First-principles data

Calculations on the gas-phase dissociative electron attachment e⁻ + MgI(OH) → MgI + OH⁻ with PBE0-D3(BJ)//ωB97X-D3(BJ) (remark: not checked against measurements) yield a thermodynamic threshold energy at 0 K of 2.76 eV. Calculations on the gas-phase dissociative electron attachment e⁻ + NbO(OMe)2 → Nb(OMe)2 + O⁻ with B2GP-PLYP-D3(BJ)//ωB97X-D3(BJ) (remark: not checked against measurements) yield a thermodynamic threshold energy at 0 K of 5.98 eV.